Calculated properties

We ran r2SCAN with HSE06 band edges on a Be$_3$Au electrode on a-HfO$_2$ (remark: a learned potential made the glass; doubtful) and found that its p-type SBH is 4.29 eV. When an Ir$_3$Ga electrode on a-HfO$_2$ is calculated with r2SCAN with HSE06 band edges (remark: a learned potential made the glass; doubtful), the p-type SBH is 3.32 eV. We ran r2SCAN+rVV10 with HSE06 band edges on MgAg(100) on a PbSe(100) substrate (remark: this method failed a lab check: a barrier's change between two metals on one substrate) and found that its p-type SBH is 0.587 eV. When amorphous Ho0.6Si0.4O1.7 on 4H-SiC is calculated with r2SCAN with hybrid band edges (remark: a learned potential made the glass; 4f levels left out), the hole injection barrier is 2.44 eV. We ran r2SCAN with hybrid band edges on an a-MgTiO$_3$/4H-SiC stack (remark: a learned potential made the glass) and found that its hole injection barrier is 2.60 eV. We ran r2SCAN with HSE06 band edges on a NbW electrode on a-HfSiO$_4$ (remark: a learned potential made the glass; doubtful) and found that its p-type SBH is 4.61 eV. We ran r2SCAN with HSE06 band edges on a Pt$_3$Al electrode on a-SiO$_2$ (remark: a learned potential made the glass; doubtful) and found that its p-type SBH is 4.39 eV. We ran r2SCAN with HSE06 band edges on AuBa on amorphous HfO2 (remark: a learned potential made the glass; doubtful) and found that its p-type SBH is 4.59 eV. When amorphous Si0.8Zn0.2O1.8 on 4H-SiC is calculated with r2SCAN with hybrid band edges (remark: a learned potential made the glass), the hole injection barrier is 3.02 eV. When a W$_3$Nb electrode on a-SiO$_2$ is calculated with r2SCAN with HSE06 band edges (remark: a learned potential made the glass; doubtful), the p-type SBH is 5.05 eV. When a Sr$_3$Ni electrode on a-SiO$_2$ is calculated with r2SCAN with HSE06 band edges (remark: a learned potential made the glass; doubtful), the p-type SBH is 6.38 eV. We ran r2SCAN with HSE06 band edges on a Re electrode on a-ZrO$_2$ (remark: a learned potential made the glass; doubtful) and found that its p-type SBH is 3.61 eV. We ran r2SCAN with hybrid band edges on amorphous Zn0.6B0.4O1.2 on 4H-SiC (remark: a learned potential made the glass) and found that its hole injection barrier is 2.48 eV. We ran r2SCAN with HSE06 band edges on an Os$_3$Y electrode on a-SiO$_2$ (remark: a learned potential made the glass; doubtful) and found that its p-type SBH is 5.83 eV. When an a-Y$_{0.9}$Si$_{0.1}$O$_{1.55}$/4H-SiC stack is calculated with r2SCAN with hybrid band edges (remark: a learned potential made the glass), the hole injection barrier is 2.22 eV. We ran r2SCAN with HSE06 band edges on a GaW electrode on a-HfSiO$_4$ (remark: a learned potential made the glass; doubtful) and found that its p-type SBH is 4.53 eV. We ran r2SCAN with hybrid band edges on an a-Hf$_{0.8}$B$_{0.2}$O$_{1.9}$/GaN stack (remark: a learned potential made the glass) and found that its hole injection barrier is 1.10 eV. When a W$_3$Au electrode on a-Al$_2$O$_3$ is calculated with r2SCAN with HSE06 band edges (remark: a learned potential made the glass; doubtful), the p-type SBH is 3.90 eV. When TiAl(101) on a Sb$_2$TeSe$_2$(0001) substrate is calculated with r2SCAN+rVV10 with HSE06 band edges (remark: this method failed a lab check: a barrier's change between two metals on one substrate), the p-type SBH is 0.828 eV. When a ScZn electrode on a-HfO$_2$ is calculated with r2SCAN with HSE06 band edges (remark: a learned potential made the glass; doubtful), the p-type SBH is 4.50 eV. When a Cu electrode on a-ZrO$_2$ is calculated with r2SCAN with HSE06 band edges (remark: a learned potential made the glass; doubtful), the p-type SBH is 3.84 eV. We ran r2SCAN with HSE06 band edges on Sc3Ti on amorphous Al2O3 (remark: a learned potential made the glass; doubtful) and found that its p-type SBH is 4.93 eV. We ran r2SCAN with HSE06 band edges on a MgNi electrode on a-Al$_2$O$_3$ (remark: a learned potential made the glass; doubtful) and found that its p-type SBH is 4.97 eV. When the TiC(100)/ML PbI$_2$ contact is calculated with r2SCAN+rVV10 with HSE06 band edges (remark: this method failed a lab check: a barrier's change between two contacts, against spectra), the p-type SBH is 2.26 eV.